Within optB88-vdW, Ca₂MgS₃ (Immm, #71) is found to have a volume of 21.1 Å³/atom.